First-principles data

crystal & symmetry & system & theory & remark & result \\
\hline
Ag3O2 & R-3m & - & r²SCAN & - & calculated energy gap 0.00 eV \\
Ag2SnCl6 & R-3 & - & rev-vdW-DF2 & - & K0 19 GPa \\
ordered Cd2Ge0.5Si0.5O4 & P2/m & - & GGA-PBEsol & - & formation energy -1.57 eV/atom \\
CsCoS2 & Immm & - & r²SCAN & - & cell parameter a 5.369 Å; b lattice parameter 7.181 Å; unit-cell edge length c 12.14 Å; calculated density 3.633 g/cm3; nearest-neighbor distance averaged over all atoms 2.536 Å; distance from cobalt to the closest atom in its first coordination shell 2.210 Å \\
VNi3Se4 & Imm2 & - & PET-OMat-S (machine-learned potential) & - & K0 40 GPa \\
Mg3NbAu4 & P4/mmm & +1% biaxial strain in the (001) plane & MS-PBEl & - & ΔE vs. the undeformed cell 1.042 meV/atom; direction-averaged in-plane stress σip (positive for tension) 0.928 GPa \\
Ti3Ni2Al & P4/mmm & - & r²SCAN & - & calculated density 5.571 g/cm3; nearest-neighbor distance averaged over all atoms 2.616 Å; cell parameter a 2.884 Å; unit-cell edge length c 10.32 Å; mean bond length between the Ni site and its 12 nearest neighbours 2.687 Å \\
ordered Cd0.125Mg0.875S0.75Se0.25 & P3m1 & - & HSE06 & - & cell parameter a 4.072 Å; unit-cell edge length c 26.59 Å; calculated density 2.752 g/cm3; nearest-neighbor distance averaged over all atoms 2.469 Å; distance from cadmium to the closest atom in its first coordination shell 2.527 Å; maximum first-shell bond length around cadmium 2.551 Å \\
germanium disulfide (GeS2) & P3121 & - & WC & - & effective mass of electrons 0.51 m_e \\
SrPb2Te3 & Immm & - & GGA-PBEsol & - & εs 61.9 \\
Ta2Sn3SSe9 & P3m1 & - & MGGAC & - & electronic DOS in a window of about ±0.4 eV centered on the Fermi energy 0.260 states/eV per atom \\
In2AlTeSe2 & Cm & -3% (001) biaxial strain, out-of-plane dimension fixed & rev-vdW-DF2 & doubtful & effective mass of electrons 0.31 m_e \\
strontium aluminum niobate (Sr2AlNbO6) & P4/mmm & +1% strain applied along the [001] axis & HSE12 & - & calculated minimum direct band gap 2.970 eV \\
SrAl2 & P6/mmm & - & GGA-PBEsol & - & electronic DOS in a window of about ±0.2 eV centered on the Fermi energy 0.538 states/eV per atom; ⟨vF⟩ 6.272 10⁵ m/s; modulus of rigidity (Hill average) 26.87 GPa; Young's modulus (Voigt–Reuss–Hill average) 64.18 GPa; c11 119.2 GPa; c12 22.27 GPa \\
CH4N2O & Pnma & pressure: 6 GPa & r2SCAN+D3(BJ) & - & volume per atom 6.5 Å³/atom \\
NaLiScSbS4 & P2/m & - & revPBE0 & - & calculated minimum direct band gap 3.050 eV \\